First-principles data

The (11-20) surface of Th2N2Se in P-3m1 (4.0 Å film) was studied in r2SCAN+SOC, where its ionization potential equals 4.20 eV.

Within MS-B86bl, the (110) facet of ordered MgSe$_{0.5}$Te$_{0.5}$ in I$\bar{4}$2d, No. 122 (17.5 Å film) is found to have an ionization potential of 5.96 eV.

Within HSE06, a film with its surfaces parallel to the (10$\bar{1}$1) planes of PbLi$_2$Na$_2$Sb$_2$ (about 8 Å thick (on the ordered crystal's own axes), with In for the outermost Li) is found to have an ionization potential of 4.40 eV.

The (10$\bar{1}$0) facet of SrSiV$_2$O$_8$ in P$\bar{3}$, No. 147 (4.6 Å film) was studied in r²SCAN, where its ionization potential equals 7.60 eV.

The (11-20) surface of MgS2 in R-3m (7.9 Å film) was studied in HSE06@PBE, where its ionization potential equals 5.86 eV.

The (010) surface of CdHg2Te3 in Cc (20.7 Å film) was studied in GGA-PBEsol, where its ionization potential equals 4.89 eV.

A 2D form of Zr$_2$HfS$_3$Se$_3$ in R3, No. 146 (1 layer) was studied in LDA (remark: doubtful), where its ionization potential equals 6.11 eV.

The (010) facet of SrS$_3$ in Aea2, No. 41 (4.0 Å film) was studied in optB88-vdW, where its ionization potential equals 4.82 eV.

A sheet of CrClBr2 in C2/m (1 layer) was studied in LAK, where its ionization potential equals 7.24 eV.

A 2D form of PbGeI$_4$ in C2/m, No. 12 (1 layer) was studied in LDA, where its ionization potential equals 6.39 eV.

The (110) facet of K$_3$BP$_2$ in C2/c, No. 15 (6.2 Å film) was studied in GGA-PBEsol, where its ionization potential equals 2.91 eV.

Within r2SCAN+D3(BJ), the (001) facet of SnCdK$_2$S$_4$ in I$\bar{4}$2m, No. 121 (13.4 Å film) is found to have an ionization potential of 6.19 eV.

Within r²SCAN, the (100) facet of Ga$_4$InAs$_2$Sb$_3$ in I$\bar{4}$m2, No. 119 (6.4 Å film) is found to have an ionization potential of 4.69 eV.

The (110) surface of RbTlS in C2/m (12.6 Å film) was studied in LDA, where its ionization potential equals 3.67 eV.

Within HSE06, the (11$\bar{2}$0) facet of KGeVCl$_6$ in P312, No. 149 (6.5 Å film) is found to have an ionization potential of 7.19 eV.

Within HSE06, the (11$\bar{2}$0) facet of Sn$_2$PbS$_3$ in P$\bar{3}$m1, No. 164 (8.2 Å film) is found to have an ionization potential of 4.73 eV.

Within GGA-PBEsol, the (001) facet of MgCa$_2$O$_3$ in Immm, No. 71 (19.5 Å film) is found to have an ionization potential of 3.42 eV.

Within r²SCAN, the (100) facet of ordered PbS$_{0.5}$Se$_{0.5}$ in Pmn2$_1$, No. 31 (8.6 Å film) is found to have an ionization potential of 4.70 eV.

Within r²SCAN, the (100) facet of Ca$_2$SrBaSb$_2$O in I4mm, No. 107 (9.6 Å film) is found to have an ionization potential of 2.57 eV.

Within r2SCAN+rVV10, a 2D form of HPbOI is found to have an ionization potential of 5.96 eV.

Within GAM, a (001) slab of RbAu2AsS4 in I222 (8.6 Å thick film) is found to have an ionization potential of 5.76 eV.

Within MS-B86bl, the (010) facet of GaInPSb in Cm, No. 8 (10.6 Å film) is found to have an ionization potential of 4.81 eV.

The (010) facet of Zn$_2$HgTe$_3$ in Imm2, No. 44 (6.6 Å film) was studied in GGA-PBEsol, where its ionization potential equals 4.98 eV.

The (10-10) surface of KYTe2 in R-3m (7.7 Å film) was studied in SCAN+rVV10, where its ionization potential equals 4.62 eV.

Within HSE12s, the (001) facet of MgCaGe in P4/nmm, No. 129 (14.6 Å film) is found to have an ionization potential of 2.23 eV.

The (010) facet of La$_2$OS$_2$ in Cmc2$_1$, No. 36 (22.9 Å film) was studied in r2SCAN+D4, where its ionization potential equals 4.87 eV.

The (11-20) surface of InGaNAs in R3m (7.4 Å film) was studied in GGA-PBEsol, where its ionization potential equals 4.84 eV.

Within r²SCAN, the (100) facet of Ba$_3$SiCl$_2$ in Immm, No. 71 (4.7 Å film) is found to have an ionization potential of 2.04 eV.

Within GGA-PBEsol, the (010) facet of LuO$_2$ in C2/m, No. 12 (7.1 Å film) is found to have an ionization potential of 4.34 eV.

Within LDA, a sheet of BiSbTe3 in Pmn21 (1 layer) is found to have an ionization potential of 5.03 eV.

A 2D form of ordered W$_{0.5}$Mo$_{0.5}$S$_2$ in Cmm2, No. 35 (1 layer) was studied in HSEsol, where its ionization potential equals 6.29 eV.

Within HISS, Sn_{Al} in a sheet of AlCl3 (1 out of 8) is found to have an ionization potential of 6.44 eV.